When double perovskite Ba2MnMoO6 (space group Fm-3m) is calculated with r2SCAN+U, the bulk over shear modulus is 1.95, the longitudinal sound speed is 5.98 km/s, the transverse sound speed is 3.30 km/s, the mean sound speed is 3.68 km/s, the Debye temperature is 457 K and the minimum lattice thermal conductivity is 1.2 W/(m K).
We ran r2SCAN meta-GGA on hexagonal EuHg₂ intermetallic (space group #191) (remark: metallic, and in good metals electrons carry most of the heat) and found that its bulk over shear modulus is 2.50, its longitudinal sound speed is 2.37 km/s, its transverse sound speed is 1.21 km/s, its mean sound speed is 1.36 km/s, its Debye temperature is 135 K and its minimum lattice thermal conductivity is 0.30 W/(m K).
When monoclinic Fe₃Ir₈ intermetallic (space group #12) is calculated with r2SCAN meta-GGA (remark: metallic, and in good metals electrons carry most of the heat), the bulk over shear modulus is 1.85, the longitudinal sound speed is 5.27 km/s, the transverse sound speed is 2.95 km/s, the mean sound speed is 3.28 km/s, the Debye temperature is 408 K and the minimum lattice thermal conductivity is 1.1 W/(m K).
We ran r2SCAN meta-GGA on SrPd3AgAu (space group P-6m2) (remark: metallic, and in good metals electrons carry most of the heat) and found that its bulk over shear modulus is 2.38, its longitudinal sound speed is 4.08 km/s, its transverse sound speed is 2.12 km/s, its mean sound speed is 2.37 km/s, its Debye temperature is 261 K and its minimum lattice thermal conductivity is 0.64 W/(m K).
We ran r2SCAN+rVV10 on C14H8N2S2 (space group P21/c) and found that its bulk over shear modulus is 2.12, its longitudinal sound speed is 3.69 km/s, its transverse sound speed is 1.99 km/s, its mean sound speed is 2.22 km/s, its Debye temperature is 300 K and its minimum lattice thermal conductivity is 0.88 W/(m K).
When Bi3AsSe3 (space group P21/m) is calculated with r2SCAN+rVV10, the bulk over shear modulus is 1.89, the longitudinal sound speed is 2.60 km/s, the transverse sound speed is 1.45 km/s, the mean sound speed is 1.61 km/s, the Debye temperature is 155 K and the minimum lattice thermal conductivity is 0.32 W/(m K).
When tetragonal Ta₅Ga₂Sn intermetallic (space group #140) is calculated with r2SCAN meta-GGA (remark: metallic, and in good metals electrons carry most of the heat), the bulk over shear modulus is 1.95, the longitudinal sound speed is 4.87 km/s, the transverse sound speed is 2.68 km/s, the mean sound speed is 2.99 km/s, the Debye temperature is 344 K and the minimum lattice thermal conductivity is 0.85 W/(m K).
When triclinic C₁₀H₁₄MnO₉ (space group #2) is calculated with r2SCAN+rVV10, the bulk over shear modulus is 2.03, the longitudinal sound speed is 4.78 km/s, the transverse sound speed is 2.61 km/s, the mean sound speed is 2.91 km/s, the Debye temperature is 423 K and the minimum lattice thermal conductivity is 1.3 W/(m K).
We ran r2SCAN+rVV10 on tetragonal Ca₂Ba₂Sb₂Se (space group #139) and found that its bulk over shear modulus is 1.61, its longitudinal sound speed is 3.91 km/s, its transverse sound speed is 2.28 km/s, its mean sound speed is 2.52 km/s, its Debye temperature is 226 K and its minimum lattice thermal conductivity is 0.43 W/(m K).
When tetragonal PaYGe₂O₈ (space group #119) is calculated with r2SCAN meta-GGA, the bulk over shear modulus is 2.63, the longitudinal sound speed is 6.55 km/s, the transverse sound speed is 3.29 km/s, the mean sound speed is 3.69 km/s, the Debye temperature is 465 K and the minimum lattice thermal conductivity is 1.3 W/(m K).
We ran r2SCAN meta-GGA on Eu2B5O9Br (space group Pnn2) and found that its bulk over shear modulus is 1.54, its longitudinal sound speed is 5.62 km/s, its transverse sound speed is 3.31 km/s, its mean sound speed is 3.67 km/s, its Debye temperature is 471 K and its minimum lattice thermal conductivity is 1.3 W/(m K).
We ran r2SCAN meta-GGA on HfNb5 (space group Cmmm) (remark: metallic, and in good metals electrons carry most of the heat) and found that its bulk over shear modulus is 5.64, its longitudinal sound speed is 4.52 km/s, its transverse sound speed is 1.71 km/s, its mean sound speed is 1.94 km/s, its Debye temperature is 218 K and its minimum lattice thermal conductivity is 0.63 W/(m K).